Computed values

When substitutional aluminum (AlC) in carbon in Ia-3 (site fraction 1/32) is calculated with r²SCAN (remark: doubtful), the substitutional energy is 4.98 eV. When a gallium-on-tin substitution (GaSn) in SnGeBr<sub>2</sub>I<sub>2</sub> in P2/m (site fraction 1/4) is calculated with r²SCAN (remark: doubtful: it includes the strain energy of another functional's geometry), the substitutional energy is 0.75 eV. When Ga substituting for Sn in SnSi3C2Ge2 in P3m1 (1 in 4) is calculated with r²SCAN+SOC (remark: doubtful: it includes the strain energy of another functional's geometry), the substitutional energy is -1.02 eV. When In substituting for Ti in SrTiO3 in R3m (1 in 7) is calculated with PBE, the substitutional energy is 7.12 eV. We ran PBEsol on Pb substituting for Sc in a sheet of ScSbTe3 (1 in 4) and found that its substitutional energy is 2.71 eV. When a lead-on-cadmium substitution (PbCd) in LiCdC<sub>12</sub> in P6/mmm (site fraction 1/4) is calculated with r²SCAN (remark: doubtful: it includes the strain energy of another functional's geometry), the substitutional energy is 1.57 eV. When a bismuth-on-selenium substitution (BiSe) in Cu<sub>2</sub>AlGaSe<sub>4</sub> in I-4 (site fraction 1/16) is calculated with r²SCAN (remark: doubtful: it includes the strain energy of another functional's geometry), the substitutional energy is 2.50 eV. We ran PBE on a bismuth-on-sulfur substitution (BiS) in Pb<sub>2</sub>SSe in R-3m (site fraction 1/7) (remark: doubtful: it includes the strain energy of another functional's geometry) and found that its substitutional energy is 2.26 eV. When P substituting for S in galena (PbS) in Fm-3m (1 in 16) is calculated with LDA (remark: doubtful: it includes the strain energy of another functional's geometry), the substitutional energy is 1.78 eV. When I substituting for Se (site 1 of 3) in PbPSe3 in P21/c (1 in 24) is calculated with PBEsol, the substitutional energy is 0.63 eV. We ran PBE on a selenium-on-sulfur substitution (SeS) (site 3 of 4) in WMo<sub>3</sub>S<sub>8</sub> in Pmm2 (site fraction 1/16) (remark: doubtful: it includes the strain energy of another functional's geometry) and found that its substitutional energy is 0.41 eV. We ran MACE-MPA-0 (machine-learned potential) on Se substituting for P in Ga3PAs2 in P3m1 (under +0.5% of biaxial strain in the (0001) plane ({111} on the underlying cubic axes), 1 in 4) and found that its substitutional energy is -0.07 eV. We ran r²SCAN+D3(BJ) on a bromine-on-selenium substitution (BrSe) in WSSe in P-3m1 (site fraction 1/8) and found that its substitutional energy is 1.51 eV. When an iron-on-manganese substitution (FeMn) (site 1 of 2) in SrMn<sub>2</sub>O<sub>4</sub> in C2/c (site fraction 1/8) is calculated with PBE, the substitutional energy is 1.20 eV. When a tin-on-scandium substitution (SnSc) in Sc<sub>2</sub>AlN<sub>3</sub> in Immm (site fraction 1/10) is calculated with r²SCAN (remark: doubtful: it includes the strain energy of another functional's geometry), the substitutional energy is 5.63 eV. When Te substituting for Se in In2SeS in R3m (1 in 7) is calculated with MACE-MPA-0+D3(BJ) (machine-learned potential), the substitutional energy is 0.62 eV.